DFT results

Compound, Case, Method, Remark, Minimum pseudocubic lattice parameter [Å], Intermediate pseudo-cubic cell parameter [Å], Largest pseudocubic lattice parameter [Å]
"O-deficient, Gd-doped monoclinic HfO2 (P21/c), 12.5% of cation sites holding Gd and 3.12% of O sites empty for charge neutrality", "lattice-matched to the polar phase's (001) plane under +2% biaxial strain, own minimum-energy orientation, cation disorder from a single Hf28Gd4O62 SQS", r²SCAN+rVV10, not checked against measurements, 5.157, 5.166, 5.361
antipolar orthorhombic (Pbca) ZrO2 with La on 12.5% of the cation sites and Nb on 12.5% of the cation sites, "stress-free, one quasi-random Zr24La4Nb4O64 cell", r2SCAN, not checked against measurements, 5.109, 5.163, 5.308
"Al-substituted Pbca ZrO2 (antipolar orthorhombic), Al/(all cations) = 6.25%, compensating O vacancy site fraction = 1.56%", "lattice-matched to the polar phase's (111) plane under -3% biaxial strain, own minimum-energy orientation, cation disorder from a single Zr30Al2O63 SQS", PBEsol, not checked against measurements, 4.981, 5.029, 5.163
polar orthorhombic (Pca21) ZrO2 with Y on 6.25% of the cation sites and Nb on 6.25% of the cation sites, "clamped to the polar phase's (001) plane at 0% biaxial strain, in its own lowest orientation, one quasi-random Zr28Y2Nb2O64 cell", r²SCAN+rVV10, not checked against measurements, 5.069, 5.092, 5.276
P21/c-phase ZrO2 with 3.12% of the cation sites taken by La and 1.56% of the anion sites taken by F, "unstressed, disorder represented by a single Zr31LaO63F quasirandom cell", LDA, not checked against measurements, 5.113, 5.198, 5.253
"Si-doped m-HfO2 (space group P21/c), 6.25 cat.% Si, with uncompensated O vacancies at 1.56% of O sites", "unstressed, disorder represented by a single Hf30Si2O63 quasirandom cell", r²SCAN+rVV10, not checked against measurements, 5.091, 5.096, 5.316
"tetragonal P42/nmc phase of Hf0.5Zr0.5O2 with Al (6.25% of cation sites) and Ge (3.12% of cation sites), charge-balanced by vacancies on 1.56% of the O sublattice", "unstressed, disorder represented by a single Zr15Hf14Al2GeO63 quasirandom cell", HSE06, "not checked against measurements; the tetragonal cell is distorted, and is tetragonal only on average", 5.051, 5.061, 5.204
ZrO2:Sn (18.8 cat%) in the monoclinic P21/c phase, "unstressed, disorder represented by a single Zr26Sn6O64 quasirandom cell", r²SCAN+rVV10, not checked against measurements, 5.145, 5.151, 5.374
tetragonal (P42/nmc) Hf0.5Zr0.5O2 with Gd on 12.5% of the cation sites and compensating vacancies on 3.12% of the O sites, "clamped to the polar phase's (001) plane at 0% biaxial strain, in its own lowest orientation, one quasi-random Hf14Zr14Gd4O62 cell", r²SCAN+rVV10, "not checked against measurements; the tetragonal cell is distorted, and is tetragonal only on average", 5.087, 5.104, 5.267
"ZrO2:Y (Pca2₁, 6.25% cation-site substitution, 1.56% of O sites vacant for charge balance)", "lattice-matched to the polar phase's (001) plane under 0% biaxial strain, own minimum-energy orientation, cation disorder from a single Zr30Y2O63 SQS", LDA, not checked against measurements, 5.032, 5.060, 5.220
"HfO2:Al (Pca2₁, 6.25% cation-site substitution, 1.56% of O sites vacant for charge balance)", "lattice-matched to the polar phase's (001) plane under +3% biaxial strain, own minimum-energy orientation, cation disorder from a single Hf30Al2O63 SQS", r2SCAN, not checked against measurements, 4.941, 5.161, 5.401
"cerium-doped HfO2, antipolar orthorhombic phase (Pbca), dopant concentration 6.25% of cation sites", "lattice-matched to the polar phase's (001) plane under -1% biaxial strain, own minimum-energy orientation, cation disorder from a single Hf30Ce2O64 SQS", r2SCAN, not checked against measurements, 5.007, 5.113, 5.216
"tetragonal P42/nmc phase of ZrO2 with Y (12.5% of cation sites) and Ce (6.25% of cation sites), charge-balanced by vacancies on 3.12% of the O sublattice", "unstressed, disorder represented by a single Zr26Y4Ce2O62 quasirandom cell", PBEsol, -, 5.127, 5.143, 5.159
monoclinic (P21/c) ZrO2 with Ti on 18.8% of the cation sites, "stress-free, one quasi-random Zr26Ti6O64 cell", r²SCAN+rVV10, not checked against measurements, 5.076, 5.160, 5.278
"Hf0.5Zr0.5O2:Ga (Pca2₁, 6.25% cation-site substitution, 1.56% of O sites vacant for charge balance)", "lattice-matched to the polar phase's (111) plane under 0% biaxial strain, own minimum-energy orientation, cation disorder from a single Hf15Zr15Ga2O63 SQS", PBEsol, not checked against measurements, 5.022, 5.048, 5.237
"O-deficient, Ca-doped monoclinic Hf0.25Zr0.75O2 (P21/c), 3.12% of cation sites holding Ca and 1.56% of O sites empty for charge neutrality", "unstressed, disorder represented by a single Zr24Hf7CaO63 quasirandom cell", r²SCAN+rVV10, not checked against measurements, 5.135, 5.219, 5.303
"tetragonal HfO2:Te (P42/nmc, Te at 12.5% of cations)", "unstressed, disorder represented by a single Hf28Te4O64 quasirandom cell", LDA, "not checked against measurements; the tetragonal cell is distorted, and is tetragonal only on average", 5.056, 5.083, 5.183
t-phase ZrO2 (P42/nmc) with 3.12% Ca (cation-site basis) and 1.56% compensating O vacancies (O-site basis), "lattice-matched to the polar phase's (001) plane under -1% biaxial strain, own minimum-energy orientation, cation disorder from a single Zr31CaO63 SQS", PBEsol, not checked against measurements, 5.004, 5.093, 5.206
antipolar Pbca-ZrO2 with 6.25% of the host cations replaced by scandium and 6.25% by tantalum, "unstressed, disorder represented by a single Zr28Sc2Ta2O64 quasirandom cell", PBEsol, not checked against measurements, 5.006, 5.059, 5.234
polar orthorhombic (Pca21) HfO2, "clamped to the polar phase's (011) plane at +2% biaxial strain, in its own lowest orientation", r²SCAN+rVV10, not checked against measurements, 5.025, 5.063, 5.336
monoclinic (P21/c) HfO2 with Tm on 12.5% of the cation sites and compensating vacancies on 3.12% of the O sites, "stress-free, one quasi-random Hf28Tm4O62 cell", PBEsol, not checked against measurements, 5.142, 5.188, 5.298
"titanium-doped ZrO2, antipolar orthorhombic phase (Pbca), dopant concentration 6.25% of cation sites", "lattice-matched to the polar phase's (111) plane under +3% biaxial strain, own minimum-energy orientation, cation disorder from a single Zr30Ti2O64 SQS", PBEsol, not checked against measurements, 5.076, 5.113, 5.301
t-phase HfO2 (P42/nmc) with 6.25% La (cation-site basis) and 1.56% compensating O vacancies (O-site basis), "lattice-matched to the polar phase's (111) plane under 0% biaxial strain, own minimum-energy orientation, cation disorder from a single Hf30La2O63 SQS", PBEsol, "not checked against measurements; the tetragonal cell is distorted, and is tetragonal only on average", 5.108, 5.115, 5.158
tetragonal (P42/nmc) ZrO2 with La on 6.25% of the cation sites and Ta on 6.25% of the cation sites, "clamped to the polar phase's (001) plane at 0% biaxial strain, in its own lowest orientation, one quasi-random Zr28La2Ta2O64 cell", PBEsol, not checked against measurements, 5.086, 5.098, 5.276
"Sr-substituted Pbca HfO2 (antipolar orthorhombic), Sr/(all cations) = 3.12%, compensating O vacancy site fraction = 1.56%", "lattice-matched to the polar phase's (001) plane under -2% biaxial strain, own minimum-energy orientation, cation disorder from a single Hf31SrO63 SQS", PBEsol, not checked against measurements, 4.922, 5.135, 5.245
"Mg-substituted Pbca HfO2 (antipolar orthorhombic), Mg/(all cations) = 3.12%, compensating O vacancy site fraction = 1.56%", "lattice-matched to the polar phase's (001) plane under -1% biaxial strain, own minimum-energy orientation, cation disorder from a single Hf31MgO63 SQS", r2SCAN, not checked against measurements, 4.977, 5.095, 5.187
t-phase HfO2 (P42/nmc) with 3.12% Be (cation-site basis) and 1.56% compensating O vacancies (O-site basis), "unstressed, disorder represented by a single Hf31BeO63 quasirandom cell", HSE06, "not checked against measurements; the tetragonal cell is distorted, and is tetragonal only on average", 5.064, 5.072, 5.186
"silicon-doped ZrO2, antipolar orthorhombic phase (Pbca), dopant concentration 6.25% of cation sites", "lattice-matched to the polar phase's (001) plane under +2% biaxial strain, own minimum-energy orientation, cation disorder from a single Zr30Si2O64 SQS", LDA, not checked against measurements, 4.886, 5.104, 5.342
ZrO2:Ge (6.25 cat%) in the monoclinic P21/c phase, "lattice-matched to the polar phase's (111) plane under -1% biaxial strain, own minimum-energy orientation, cation disorder from a single Zr30Ge2O64 SQS", r2SCAN, not checked against measurements; the monoclinic phase is strongly distorted, 5.079, 5.176, 5.401
"cerium-doped Hf0.5Zr0.5O2, antipolar orthorhombic phase (Pbca), dopant concentration 6.25% of cation sites", "lattice-matched to the polar phase's (111) plane under -2% biaxial strain, own minimum-energy orientation, cation disorder from a single Hf15Zr15Ce2O64 SQS", PBEsol, not checked against measurements, 5.009, 5.048, 5.210
"monoclinic (P21/c) ZrO2 with Ce on 12.5% of the cation sites, with the dopants clustered on neighbouring sites", "stress-free, Zr28Ce4O64 cell", PBEsol, -, 5.189, 5.243, 5.350
antipolar orthorhombic (Pbca) HfO2 with Y on 18.8% of the cation sites and compensating vacancies on 4.69% of the O sites, "stress-free, one quasi-random Hf26Y6O61 cell", r²SCAN+rVV10, a more distorted form of the stress-free antipolar phase is lower, 5.071, 5.120, 5.240